First-principles data

formula  symmetry  functional  result
BaB₂S₃O₁₃  Pnma  DFT (r2SCAN)  elastic constant (C44) 12.0 GPa; elastic constant (C55) 36.2 GPa; elastic constant (C66) 13.0 GPa
Y3Rh2IrZn3  P-62m  DFT (r2SCAN)  elastic constant (C11) 154 GPa; elastic constant (C12) 81.6 GPa; elastic constant (C13) 95.3 GPa; elastic constant (C33) 151 GPa; elastic constant (C44) 48.0 GPa